Sb2Te3, Te PKA, tetradymite, 3 Sb neighbours, 140 atoms, 0 K, r2SCAN+rVV10 lattice, kick direction [0.93 -1 0.07 -0.01], 36° off the nearest bond, impact parameter 1.8 Å at the Sb atom 2.4 Å downstream by r²SCAN molecular dynamics (remark: not checked against measurements) → threshold displacement energy (for any lasting damage) 7.93 eV, threshold displacement energy (for a Frenkel pair, not necessarily of the struck atom) 7.93 eV